First-principles data

CdZn4Te4Se (Imm2); r2SCAN+rVV10; calculated min. direct gap 1.56 eV; calculated fundamental gap including spin–orbit effects 1.33 eV